Within r2SCAN+rVV10, the etch step (*Ge)(*GeH)(*Si)SiH + HF(g) + HF(g) → (*Ge)(*GeH)(*Si)SiF + HF(g) + H2(g) (HF replacing H, with a second HF as the proton's relay) on Si0.5Ge0.5(100)-(2×1), with one H on each dimer atom (Si site with initial d(Si–H) = 1.49 Å, d(Si–Si) = 2.36 Å, d(Si–Ge) = 2.40, 2.45 Å, 1.22 nm² supercell) (remark: not checked against measurements; one random arrangement of the alloy) is found to have a co-adsorption energy of both molecules before reaction (negative if bound) of -0.59 eV, a reaction energy (from the separated reactants to the separated products) of -1.04 eV, a reaction energy (from the separated reactants to the adsorbed products, before desorption) of -1.46 eV and a desorption energy of both gaseous products of 0.42 eV.